First-principles data

## adsorbate-free Si(100) with buckled Si-Si dimers in a p(2×2) arrangement, surface Si atom (bonded to 3 Si, and to Cl of the adsorbate; 0.4 Å below the adsorbate-free surface's top heavy atom; one of 2 alike) beside intact adsorbed GaCl3, coverage 0.85 per nm²
PBEsol ΔSCF on r²SCAN+rVV10 geometries results
remark: its lab check passed, but had no case like this; partly dissociated, with a bond stretched by over 18%; at best metastable, as a reacted form is lower
core-level Si 2p3/2 binding energy (from the vacuum level of the adsorbate-free surface, calibrated to one measured line): 104.97 eV
core-level Si 2p3/2 binding-energy shift (relative to the substrate's own line): 0.63 eV